Calculated properties

Q: What does r2SCAN meta-GGA give for an In atom (bonded to 6 O; 3.32 Å from the defect) at interstitial H (charge -1; as H on metal; nearest metals Zn at 1.6 Å, Zn at 1.8 Å, Zn at 2.9 Å, In at 2.9 Å and In at 3.1 Å) in amorphous indium zinc oxide with an atomic In:Zn ratio of 2:1 (remark: not checked against measurements; a learned potential made the glass; usually not the lowest form at this charge; without the cell's charged background, about 0.2 eV higher per unit of positive charge; with the core hole its sign may differ)?
A: The initial-state ΔBE(In 1s) vs. the In mean in the defect-free film is -0.15 eV and the In 1s binding energy shift in the initial-state approximation, relative to the same atom without the defect is 0.04 eV.

Task: estimate the r2SCAN meta-GGA result for an In atom (bonded to 6 O; 3.90 Å from the defect) at an O vacancy holding one H (charge -1; as H on metal; the missing O was bonded to 1 Ga and 3 Zn; nearest metals Ga at 1.8 Å, Zn at 1.9 Å, Zn at 2.5 Å, Zn at 2.9 Å and Zn at 3.3 Å) in amorphous In-Ga-Zn oxide (In:Ga:Zn = 2:1:3) (remark: not checked against measurements; a learned potential made the glass; it may ionize in a larger cell; metals trap two of the electrons, and in HSE06 such forms are almost never as stable as charge +1; without the cell's charged background, about 0.2 eV higher per unit of positive charge; with the core hole its sign may differ).
Answer: initial-state ΔBE(In 1s) vs. the In mean in the defect-free film -0.17 eV and In 1s binding energy shift in the initial-state approximation, relative to the same atom without the defect 0.07 eV

Q: What does r2SCAN meta-GGA give for an In atom (bonded to 5 O; 3.81 Å from the defect) at an O vacancy holding two H (charge +2; as one H on metal and a hydroxyl; the missing O was bonded to 2 In and 1 Ga; nearest metals Ga at 1.8 Å, In at 2.3 Å, In at 2.4 Å, Zn at 3.4 Å and Zn at 3.7 Å) in amorphous In-Ga-Zn oxide (In:Ga:Zn = 5:1:6) (remark: not checked against measurements; a learned potential made the glass; without the cell's charged background, about 0.2 eV higher per unit of positive charge; with the core hole its sign may differ)?
A: The initial-state ΔBE(In 1s) vs. the In mean in the defect-free film is 0.29 eV and the In 1s binding energy shift in the initial-state approximation, relative to the same atom without the defect is -0.01 eV.

Q: What does r2SCAN meta-GGA give for an In atom (bonded to 6 O; 3.64 Å from the defect) at interstitial H (charge -1; as H on metal; nearest metals In at 2.0 Å, In at 2.0 Å, Ga at 3.0 Å, Ga at 3.2 Å and In at 3.5 Å) in amorphous indium gallium oxide with an atomic In:Ga ratio of 2:1 (remark: not checked against measurements; a learned potential made the glass; usually not the lowest form at this charge; includes a lasting rearrangement of the glass; without the cell's charged background, about 0.2 eV higher per unit of positive charge; with the core hole its sign may differ)?
A: The initial-state ΔBE(In 1s) vs. the In mean in the defect-free film is -0.45 eV and the In 1s binding energy shift in the initial-state approximation, relative to the same atom without the defect is 0.01 eV.

Q: What does r2SCAN meta-GGA give for an In atom (bonded to 5 O; 3.69 Å from the defect) at an O vacancy holding two H (charge 0; as two H on metals; the missing O was bonded to 3 Ga; nearest metals Ga at 2.1 Å, Ga at 2.3 Å, Ga at 2.9 Å, Zn at 3.0 Å and Ga at 3.2 Å) in amorphous In-Ga-Zn-O (In:Ga:Zn = 1:4:1) (remark: not checked against measurements; a learned potential made the glass; includes a lasting rearrangement of the glass; with the core hole its sign may differ)?
A: The initial-state ΔBE(In 1s) vs. the In mean in the defect-free film is -0.31 eV and the In 1s binding energy shift in the initial-state approximation, relative to the same atom without the defect is -0.52 eV.

Task: estimate the r2SCAN meta-GGA result for an In atom (bonded to 6 O and 1 H; to 5 O without the defect; 2.39 Å from the defect) at an O vacancy with one H 4.2 Å away (charge -1; as H on metal; the missing O was bonded to 2 In and 1 Zn; the metals nearest to the vacant site are In at 1.6 Å, In at 1.8 Å, Zn at 2.2 Å, Zn at 2.6 Å and In at 3.4 Å) in amorphous InGaZnO4 of low density (5.24 g/cm³) (remark: not checked against measurements; a learned potential made the glass; metals trap two of the electrons, and in HSE06 such forms are almost never as stable as charge +1; without the cell's charged background, about 0.2 eV higher per unit of positive charge; with the core hole its sign may differ).
Answer: initial-state ΔBE(In 1s) vs. the In mean in the defect-free film 0.26 eV and In 1s binding energy shift in the initial-state approximation, relative to the same atom without the defect 0.11 eV

Task: estimate the r2SCAN meta-GGA result for an In atom (with a share of the trapped electrons; neighbours O at 2.15, 2.18, 2.24, 2.27 and 2.30 Å; nearest metal In at 2.86 Å; 3.89 Å from the defect) at interstitial H (charge -1; as a hydroxyl; nearest metals Zn at 2.4 Å, In at 2.6 Å, In at 2.7 Å, In at 3.0 Å and In at 3.3 Å) in amorphous In-Ga-Zn oxide (In:Ga:Zn = 4:1:1) (remark: not checked against measurements; a learned potential made the glass; metals trap two of the electrons, and in HSE06 such forms are almost never as stable as charge +1; includes a lasting rearrangement of the glass; without the cell's charged background, about 0.2 eV higher per unit of positive charge; with the core hole its sign may differ).
Answer: initial-state ΔBE(In 1s) vs. the In mean in the defect-free film 0.13 eV and In 1s binding energy shift in the initial-state approximation, relative to the same atom without the defect 0.65 eV

Task: estimate the r2SCAN meta-GGA result for an In atom (with a share of the trapped electrons; neighbours O at 2.03, 2.26 and 2.30 Å; nearest metal Ga at 2.66 Å; 1.45 Å from the defect) at an O vacancy (charge 0; the missing O was bonded to 2 In and 1 Ga; nearest metals In at 1.4 Å, Ga at 1.8 Å, In at 2.9 Å, In at 3.3 Å and Zn at 3.5 Å) in amorphous In-Ga-Zn-O (In:Ga:Zn = 3:1:1) (remark: not checked against measurements; a learned potential made the glass; includes a lasting rearrangement of the glass; with the core hole its sign may differ).
Answer: initial-state ΔBE(In 1s) vs. the In mean in the defect-free film 0.64 eV and In 1s binding energy shift in the initial-state approximation, relative to the same atom without the defect 0.32 eV

Task: estimate the r2SCAN meta-GGA result for an In atom (bonded to 6 O; 3.51 Å from the defect) at interstitial H (charge -1; as H on metal; nearest metals In at 1.8 Å, In at 2.7 Å, Zn at 2.9 Å, In at 2.9 Å and Zn at 3.5 Å) in amorphous indium zinc oxide with an atomic In:Zn ratio of 1:1 (remark: not checked against measurements; a learned potential made the glass; the structure isn't a minimum in HSE06; usually not the lowest form at this charge; without the cell's charged background, about 0.2 eV higher per unit of positive charge; with the core hole its sign may differ).
Answer: initial-state ΔBE(In 1s) vs. the In mean in the defect-free film -0.61 eV and In 1s binding energy shift in the initial-state approximation, relative to the same atom without the defect -0.03 eV

Q: What does r2SCAN meta-GGA give for an In atom (bonded to 5 O; to 6 O without the defect; 2.63 Å from the defect) at an O vacancy (charge +2; the missing O was bonded to 3 In; nearest metals In at 2.4 Å, In at 2.6 Å, In at 2.8 Å, In at 2.8 Å and Ga at 2.9 Å) in amorphous indium gallium oxide with an atomic In:Ga ratio of 3:1 (remark: not checked against measurements; a learned potential made the glass; without the cell's charged background, about 0.2 eV higher per unit of positive charge; with the core hole its sign may differ)?
A: The initial-state ΔBE(In 1s) vs. the In mean in the defect-free film is 0.49 eV and the In 1s binding energy shift in the initial-state approximation, relative to the same atom without the defect is 0.32 eV.

Q: What does r2SCAN meta-GGA give for an In atom (bonded to 5 O; 3.95 Å from the defect) at an O vacancy (charge 0; the missing O was bonded to 2 In and 1 Ga; nearest metals In at 1.7 Å, Ga at 1.8 Å, In at 2.6 Å, Zn at 3.7 Å and Ga at 3.8 Å) in amorphous In-Ga-Zn-O (In:Ga:Zn = 10:1:1) (remark: not checked against measurements; a learned potential made the glass; with the core hole its sign may differ)?
A: The initial-state ΔBE(In 1s) vs. the In mean in the defect-free film is 0.09 eV and the In 1s binding energy shift in the initial-state approximation, relative to the same atom without the defect is 0.09 eV.

Task: estimate the r2SCAN meta-GGA result for an In atom (bonded to 4 O; 3.57 Å from the defect) at interstitial H (charge +1; as a hydroxyl; nearest metals Ga at 2.4 Å, Ga at 2.5 Å, Ga at 3.2 Å, Ga at 3.2 Å and In at 3.5 Å) in amorphous In-Ga-Zn-O (In:Ga:Zn = 2:3:1) (remark: not checked against measurements; a learned potential made the glass; includes a lasting rearrangement of the glass; without the cell's charged background, about 0.2 eV higher per unit of positive charge; with the core hole its sign may differ).
Answer: initial-state ΔBE(In 1s) vs. the In mean in the defect-free film 0.34 eV and In 1s binding energy shift in the initial-state approximation, relative to the same atom without the defect 0.16 eV

Task: estimate the r2SCAN meta-GGA result for an In atom (with a share of the trapped electrons; neighbours O at 2.12, 2.15 and 2.18 Å; nearest metal Zn at 2.76 Å; 1.23 Å from the defect) at an O vacancy (charge 0; the missing O was bonded to 2 In and 1 Zn; nearest metals In at 1.2 Å, In at 2.1 Å, Zn at 2.2 Å, Zn at 3.1 Å and In at 3.4 Å) in amorphous indium zinc oxide with an atomic In:Zn ratio of 5:1 (remark: not checked against measurements; a learned potential made the glass; with the core hole its sign may differ).
Answer: initial-state ΔBE(In 1s) vs. the In mean in the defect-free film 0.66 eV and In 1s binding energy shift in the initial-state approximation, relative to the same atom without the defect 0.69 eV

Q: What does r2SCAN meta-GGA give for an In atom (neighbours O at 2.18, 2.18, 2.19 and 2.22 Å; H at 1.89 and 2.10 Å; nearest metal Zn at 3.00 Å; 1.89 Å from the defect) at an O vacancy holding two H (charge 0; as two H on metals; the missing O was bonded to 3 In and 1 Zn; nearest metals In at 2.0 Å, Zn at 2.1 Å, In at 2.2 Å, In at 2.3 Å and Zn at 3.6 Å) in amorphous In-Ga-Zn-O (In:Ga:Zn = 2:1:2) (remark: not checked against measurements; a learned potential made the glass; with the core hole its sign may differ)?
A: The initial-state ΔBE(In 1s) vs. the In mean in the defect-free film is 0.45 eV and the In 1s binding energy shift in the initial-state approximation, relative to the same atom without the defect is 0.22 eV.

Q: What does r2SCAN meta-GGA give for an In atom (bonded to 5 O and 1 H; to 5 O without the defect; 2.27 Å from the defect) at interstitial H (charge -1; as H on metal; nearest metals Zn at 1.7 Å, Zn at 1.9 Å, In at 2.3 Å, Ga at 2.4 Å and Zn at 3.1 Å) in amorphous In-Ga-Zn-O (In:Ga:Zn = 5:1:3) (remark: not checked against measurements; a learned potential made the glass; usually not the lowest form at this charge; without the cell's charged background, about 0.2 eV higher per unit of positive charge; with the core hole its sign may differ)?
A: The initial-state ΔBE(In 1s) vs. the In mean in the defect-free film is 0.03 eV and the In 1s binding energy shift in the initial-state approximation, relative to the same atom without the defect is 0.20 eV.

Task: estimate the r2SCAN meta-GGA result for an In atom (bonded to 6 O; 3.78 Å from the defect) at interstitial H (charge +1; as a hydroxyl; nearest metals In at 2.5 Å, Zn at 2.5 Å, Zn at 2.8 Å, In at 2.9 Å and In at 3.0 Å) in amorphous In-Ga-Zn-O (In:Ga:Zn = 3:2:1) (remark: not checked against measurements; a learned potential made the glass; without the cell's charged background, about 0.2 eV higher per unit of positive charge; with the core hole its sign may differ).
Answer: initial-state ΔBE(In 1s) vs. the In mean in the defect-free film 0.30 eV and In 1s binding energy shift in the initial-state approximation, relative to the same atom without the defect 0.01 eV

Q: What does r2SCAN meta-GGA give for an In atom (neighbours O at 2.08, 2.08, 2.10, 2.22 and 2.38 Å; nearest metal Zn at 3.00 Å; 2.56 Å from the defect) at an O vacancy (charge +2; the missing O was bonded to 1 In, 1 Ga and 2 Zn; nearest metals Zn at 2.1 Å, Zn at 2.3 Å, Ga at 2.3 Å, In at 2.6 Å and Ga at 2.9 Å) in amorphous In-Ga-Zn oxide (In:Ga:Zn = 1:1:4) (remark: not checked against measurements; a learned potential made the glass; without the cell's charged background, about 0.2 eV higher per unit of positive charge; with the core hole its sign may differ)?
A: The initial-state ΔBE(In 1s) vs. the In mean in the defect-free film is 0.64 eV and the In 1s binding energy shift in the initial-state approximation, relative to the same atom without the defect is 0.56 eV.

Task: estimate the r2SCAN meta-GGA result for an In atom (bonded to 6 O; 2.98 Å from the defect) at interstitial H (charge -1; as H on metal; nearest metals Zn at 1.8 Å, In at 2.0 Å, Zn at 2.8 Å, Zn at 3.0 Å and In at 3.0 Å) in amorphous In-Zn oxide (In:Zn = 1:2) (remark: not checked against measurements; a learned potential made the glass; usually not the lowest form at this charge; without the cell's charged background, about 0.2 eV higher per unit of positive charge; with the core hole its sign may differ).
Answer: initial-state ΔBE(In 1s) vs. the In mean in the defect-free film 0.15 eV and In 1s binding energy shift in the initial-state approximation, relative to the same atom without the defect -0.06 eV

Q: What does r2SCAN meta-GGA give for an In atom (with a share of the trapped electrons; neighbours O at 2.13, 2.14, 2.22 and 2.25 Å; H at 2.33 Å; nearest metal Ga at 2.62 Å; 1.63 Å from the defect) at an O vacancy holding one H (charge -1; as H on metal; the missing O was bonded to 2 In and 1 Ga; nearest metals In at 1.6 Å, Ga at 1.8 Å, In at 2.5 Å, Ga at 3.1 Å and Ga at 3.3 Å) in amorphous indium gallium oxide with an atomic In:Ga ratio of 1:2 (remark: not checked against measurements; a learned potential made the glass; metals trap two of the electrons, and in HSE06 such forms are almost never as stable as charge +1; without the cell's charged background, about 0.2 eV higher per unit of positive charge; with the core hole its sign may differ)?
A: The initial-state ΔBE(In 1s) vs. the In mean in the defect-free film is -0.12 eV and the In 1s binding energy shift in the initial-state approximation, relative to the same atom without the defect is 0.06 eV.

Q: What does r2SCAN meta-GGA give for an In atom (bonded to 5 O; 2.79 Å from the defect) at an O vacancy holding two H (charge +2; as one H on metal and a hydroxyl; the missing O was bonded to 1 In, 2 Ga and 1 Zn; nearest metals Ga at 1.7 Å, Zn at 2.0 Å, In at 2.2 Å, Ga at 2.9 Å and In at 3.8 Å) in amorphous In-Ga-Zn-O (In:Ga:Zn = 2:1:1) (remark: not checked against measurements; a learned potential made the glass; without the cell's charged background, about 0.2 eV higher per unit of positive charge; with the core hole its sign may differ)?
A: The initial-state ΔBE(In 1s) vs. the In mean in the defect-free film is 0.17 eV and the In 1s binding energy shift in the initial-state approximation, relative to the same atom without the defect is -0.05 eV.

Task: estimate the r2SCAN meta-GGA result for an In atom (neighbours O at 2.08, 2.16, 2.17, 2.23 and 2.27 Å; nearest metal Ga at 2.93 Å; 3.03 Å from the defect) at an O vacancy (charge +2; the missing O was bonded to 1 In, 1 Ga and 1 Zn; nearest metals Ga at 1.9 Å, Zn at 2.1 Å, In at 3.0 Å, In at 3.1 Å and In at 3.4 Å) in amorphous In-Ga-Zn-O (In:Ga:Zn = 1:2:1) (remark: not checked against measurements; a learned potential made the glass; the structure isn't a minimum in HSE06; includes a lasting rearrangement of the glass; without the cell's charged background, about 0.2 eV higher per unit of positive charge; with the core hole its sign may differ).
Answer: initial-state ΔBE(In 1s) vs. the In mean in the defect-free film 1.19 eV and In 1s binding energy shift in the initial-state approximation, relative to the same atom without the defect 0.61 eV

Q: What does r2SCAN meta-GGA give for an In atom (bonded to 6 O; to 5 O without the defect; 3.65 Å from the defect) at an O vacancy with one H 3.8 Å away (charge -1; as H on metal; the missing O was bonded to 3 In; the metals nearest to the vacant site are In at 1.8 Å, In at 1.9 Å, In at 2.2 Å, In at 3.5 Å and In at 3.5 Å) in amorphous-phase In2O3 (remark: not checked against measurements; a learned potential made the glass; it may ionize in a larger cell; metals trap two of the electrons, and in HSE06 such forms are almost never as stable as charge +1; without the cell's charged background, about 0.2 eV higher per unit of positive charge; with the core hole its sign may differ)?
A: The initial-state ΔBE(In 1s) vs. the In mean in the defect-free film is -0.01 eV and the In 1s binding energy shift in the initial-state approximation, relative to the same atom without the defect is -0.04 eV.

Task: estimate the r2SCAN meta-GGA result for an In atom (with a share of the trapped electrons; neighbours O at 2.14, 2.15, 2.26 and 2.42 Å; nearest metal In at 2.84 Å; 2.02 Å from the defect) at an O vacancy holding one H (charge -1; as H on metal; the missing O was bonded to 3 In and 1 Zn; nearest metals In at 1.6 Å, In at 2.0 Å, Zn at 2.3 Å, In at 2.7 Å and In at 3.6 Å) in amorphous indium zinc oxide with an atomic In:Zn ratio of 1:3 (remark: not checked against measurements; a learned potential made the glass; it may ionize in a larger cell; metals trap two of the electrons, and in HSE06 such forms are almost never as stable as charge +1; without the cell's charged background, about 0.2 eV higher per unit of positive charge; with the core hole its sign may differ).
Answer: initial-state ΔBE(In 1s) vs. the In mean in the defect-free film 0.04 eV and In 1s binding energy shift in the initial-state approximation, relative to the same atom without the defect -0.02 eV

Task: estimate the r2SCAN meta-GGA result for an In atom (bonded to 5 O; 3.49 Å from the defect) at interstitial H (charge -1; as H on metal; nearest metals Zn at 1.7 Å, Zn at 1.7 Å, Ga at 2.9 Å, Zn at 3.1 Å and Ga at 3.4 Å) in amorphous In-Ga-Zn-O (In:Ga:Zn = 1:3:6) (remark: not checked against measurements; a learned potential made the glass; usually not the lowest form at this charge; without the cell's charged background, about 0.2 eV higher per unit of positive charge; with the core hole its sign may differ).
Answer: initial-state ΔBE(In 1s) vs. the In mean in the defect-free film -0.56 eV and In 1s binding energy shift in the initial-state approximation, relative to the same atom without the defect -0.12 eV